DFT results

NiFe in P-6m2, (11-20) surface, 8.6 Å film; PBE (remark: doubtful: it includes the strain energy of another functional's geometry); specific surface energy 2.53 J/m²
orthorhombic TiGaSb in No. 43, (100) face, thickness t = 6.7 Å; LDA (remark: doubtful: it includes the strain energy of another functional's geometry); specific surface energy 1.48 J/m²
rock-salt ScN in No. 225, (001) face, thickness t = 11.3 Å; PBE; specific surface energy 1.18 J/m²
rhombohedral Y₂CoAgSb₂ in No. 160, (112̄0) face, thickness t = 9.1 Å; PET-MAD-S 1.6 (machine-learned potential); specific surface energy 1.11 J/m²
tetragonal RuNiAl₂ in No. 123, (110) face, thickness t = 8.4 Å; PBE (remark: doubtful: it includes the strain energy of another functional's geometry); specific surface energy 1.89 J/m²
C11b FeAl₂, (100) face, thickness t = 4.5 Å; PBE (remark: doubtful); specific surface energy 2.52 J/m²
rock-salt ZrN in Fm-3m, (001) surface, 13.8 Å film; PBE; specific surface energy 1.37 J/m²
orthorhombic HfSiO₄ in No. 31, (100) face, thickness t = 8.9 Å; PBE (remark: doubtful: it includes the strain energy of another functional's geometry); specific surface energy 0.78 J/m²
wurtzite AlN in P63mc, (10-10) surface, 8.1 Å film; PET-OMAD-S+D3(BJ) (machine-learned potential); specific surface energy 2.72 J/m²
demicheleite-(I) (BiSI) in No. 62, (010) face, thickness t = 8.4 Å; MACE-MPA-0 (machine-learned potential); specific surface energy 0.21 J/m²
monoclinic Ru₃RhCo₂Al₆ in No. 10, (100) face, thickness t = 12.4 Å; PBE (remark: doubtful: it includes the strain energy of another functional's geometry); specific surface energy 2.39 J/m²
tetragonal Co₂ZrSi₂ in No. 139, (100) face, thickness t = 3.7 Å; LDA; specific surface energy 2.82 J/m²